Calculated properties

* hydroxylated α-cristobalite SiO2(101) with 4.9 single silanols per nm², reaction O-H* + SiMe3Cl → O-SiMe3* + HCl (first ligand exchange), 1.63 nm² slab cell: RPBE//r2SCAN+rVV10 (remark: not checked against measurements) adsorption energy before reaction (negative if bound) 0.11 eV, ΔE_rxn from the separated reactants to the separated products 0.24 eV, reaction energy for the lowest-energy site found, between separated reactants and separated products 0.18 eV, ΔE_rxn from the separated reactants to the adsorbed products, prior to desorption 0.52 eV, desorption energy of the gas-phase product -0.29 eV
* otherwise Cl-passivated Si(001)-(2 × 1) surface, reaction SnH4(g) → SnH3* + H* (dissociative adsorption) at the two atoms of one dimer (bare Si and bare Si), periodic cell with a 2.36 nm² cross section: rev-vdW-DF2//r2SCAN+rVV10 (remark: not checked against measurements) reactant adsorption energy (negative if bound) -0.86 eV, product energy relative to the isolated reactants -2.52 eV